Computed values

At the PBEsol level, LiTl (110) (Pm3̄m) (12.1 Å film) (remark: doubtful) shows a density of states N(E) averaged over approximately E_F ± 0.2 eV of 0.372 states/eV per atom.